Simulation summary

* β-Si3N4(0001) with 6.0 OH and 6.0 NH per nm², tetrakis(dimethylamido)hafnium adsorbed, 1.50 nm² cell, gas at 10 Pa: transition-state theory on optB88-vdW//r2SCAN+rVV10 (remark: not checked against measurements; the slab has a lower form) log10(equilibrium coverage) of the molecularly adsorbed species at 250 °C, as a fraction of sites and with reactions neglected -6.0
* TiN (100), bare, octylphosphonic acid adsorbed, 1.78 nm² cell, gas at 10 Pa: transition-state theory on r2SCAN+rVV10 (remark: not checked against measurements; crowded by its periodic images; the adsorbed molecule has all but reacted) log10(equilibrium coverage) of the molecularly adsorbed species at 250 °C, as a fraction of sites and with reactions neglected 0.0
* hydroxylated monoclinic ZrO2(-111), with 4.5 bridging OH per nm², carrying the product of O-H* + Ru(tmm)(CO)3 → O-Ru(CO)3(tmm·H)*, H2 adsorbed, 1.33 nm² cell, gas at 10 Pa: transition-state theory on optB88-vdW//r2SCAN+rVV10 (remark: not checked against measurements) log10(equilibrium coverage) of the molecularly adsorbed species at 250 °C, as a fraction of sites and with reactions neglected -8.2
* amorphous Al2O3 surface bearing 7.2 OH groups per nm², tricarbonyl(trimethylenemethane)ruthenium adsorbed on a full inhibitor layer of acetylacetone (enol) (bound by Hacac + OH* → C5H7O2* + H2O; 3.6 per nm²), less one molecule per cell,, 1.11 nm² cell, gas at 10 Pa: transition-state theory on optB88-vdW//r2SCAN+rVV10 (remark: not checked against measurements; one patch of a glass that a learned potential made; the slab has a lower form; with estimated vibrations) log10(equilibrium coverage) of the molecularly adsorbed species at 250 °C, as a fraction of sites and with reactions neglected -8.6
* amorphous SiO2 surface bearing 4.1 OH groups per nm², H2O adsorbed on a full inhibitor layer of acetic acid (bound by AcOH + OH* → C2H3O2* + H2O; 3.4 per nm²), 1.45 nm² cell, gas at 10 Pa: transition-state theory on HSE06-D3(BJ)//r2SCAN+rVV10 (remark: r2SCAN+rVV10 missed its lab check on layers' densities and losses; one patch of a glass that a learned potential made; the slab has a lower form) log10(equilibrium coverage) of the molecularly adsorbed species at 250 °C, as a fraction of sites and with reactions neglected -7.3
* amorphous HfO2 surface bearing 6.7 OH groups per nm², tetrakis(dimethylamido)hafnium adsorbed on a full inhibitor layer of benzenethiol (bound by PhSH + OH* → C6H5S* + H2O; 4.2 per nm²), 1.19 nm² cell, gas at 10 Pa: transition-state theory on optB88-vdW//r2SCAN+rVV10 (remark: not checked against measurements; one patch of a glass that a learned potential made; with estimated vibrations) log10(equilibrium coverage) of the molecularly adsorbed species at 250 °C, as a fraction of sites and with reactions neglected -6.4
* bare Ru(0001), dicarbonyl(cyclopentadienyl)(ethyl)ruthenium adsorbed on a full inhibitor layer of butanethiol (bound by BuSH → C4H9S* + ½ H2; 5.7 per nm²), 1.57 nm² cell, gas at 10 Pa: transition-state theory on optB88-vdW//r2SCAN+rVV10 (remark: not checked against measurements; with estimated vibrations) log10(equilibrium coverage) of the molecularly adsorbed species at 250 °C, as a fraction of sites and with reactions neglected -10.1
* bare tungsten(110), tricarbonyl(cycloheptatriene)molybdenum adsorbed on a full inhibitor layer of acetic acid (bound by AcOH → C2H3O2* + ½ H2; 7.4 per nm²), less one molecule per cell,, 1.48 nm² cell, gas at 10 Pa: transition-state theory on rev-vdW-DF2//r2SCAN+rVV10 (remark: not checked against measurements; with estimated vibrations) log10(equilibrium coverage) of the molecularly adsorbed species at 250 °C, as a fraction of sites and with reactions neglected -10.6